DFT results

- CaZnO2 (Pmmn, #59): WC calculated Eg 2.43 eV